CHBr$_3$ (space group No. 173) (at 8 GPa) was studied in TASK, where its electron band mass equals 0.81 m_0.
LaYO$_2$Te (space group No. 107) (-2.4% biaxial strain in the (001) plane, other dimensions held) was studied in r2SCAN+rVV10, where its electron band mass equals 5.48 m_0.
Within MGGAC, BaSiH$_6$ (space group No. 225) is found to have an electron band mass of 0.45 m_0.
Cs$_2$HAuBr$_6$ (space group No. 139) (on the lattice of Cs2HAuI6) was studied in GGA-PBEsol, where its electron band mass equals 1.14 m_0.
N$_3$Cl (space group No. 36) was studied in r²SCAN, where its electron band mass equals 1.81 m_0.
CaBiTe$_2$Br (space group No. 12) was studied in GGA-PBEsol, where its electron band mass equals 0.21 m_0.
Xe (space group No. 225) (at 8 GPa) was studied in r2SCAN+D3(BJ), where its electron band mass equals 0.41 m_0.
Within r2SCAN+D3(BJ), Sc$_2$Si$_4$O$_{11}$ (space group No. 2) is found to have an electron band mass of 1.61 m_0.